r2SCAN+rVV10 run on ordered W0.5Mo0.5Te2 [P-6m2, no. 187], bismuth replacing tellurium (next to 3 Mo), with 6.25% bismuth finished: theoretical widest gap near the Fermi level = 0.764 eV, theoretical gap between filled and empty levels = 0.000 eV
HSE06 run on cubic GaP finished: theoretical widest gap near the Fermi level = 2.380 eV, theoretical gap between filled and empty levels = 2.380 eV; vs experiment: band gap = 2.25 eV (zincblende, indirect)